compound  case  functional  remark  result
oxygen vacancy with 2 adjacent Hf replaced by 2 La near the interface between amorphous HfO₂ and amorphous SiO₂  distance from interface 1 into the amorphous HfO₂: 2.7 Å  DFT-HSE06  one site in one model; the glass itself may hold the carrier; includes a wider rearrangement of the stack; this method missed its lab check  ε(0/-1) − E_VBM, a-HfO₂ 4.92 eV; ε(-1/-2) − E_VBM, a-HfO₂ 5.34 eV
an O vacancy with added H near the interface of amorphous HfO2 on amorphous Al2O3  0.1 Å into the amorphous Al2O3 from interface 1  TASK  one site in one model; the passivant doesn't stay bonded at the defect; the defect moves or rebonds away from this site; its depth differs with its charge; the same calculation in HSE06 missed its lab check  ε(+3/+1) − E_VBM, a-HfO₂ 3.19 eV
interstitial O near the interface of amorphous HfO2 on amorphous In2O3  5.0 Å into the amorphous In2O3 from interface 2, bonded to 2 In + 1 O at charge +2, bonded to 3 In at charge -2  DFT-HSE06  one site in one model; one charge is only metastable; the glass itself may hold the carrier; includes a wider rearrangement of the stack; the defect moves or rebonds away from this site; not converged with the cell's size; this method missed its lab check  ε(0/-2) − E_VBM, a-HfO₂ 2.16 eV; conduction band minimum of amorphous HfO₂ minus the (0/-2) charge transition level 3.40 eV
substitutional N on an O site near the amorphous HfO₂/amorphous In₃GaZn₂O₈ interface  2.6 Å from interface 1 in a-In₃GaZn₂O₈, coordinated by 3 In and 1 Zn  DFT-HSE06  one site in one model; a metastable level; the glass itself may hold the carrier; includes a wider rearrangement of the stack; not converged with the cell's size; its depth differs with its charge; this method missed its lab check  ε(+3/+2) − E_VBM, a-HfO₂ 2.51 eV; conduction band minimum of amorphous HfO₂ minus the (+3/+2) charge transition level 3.04 eV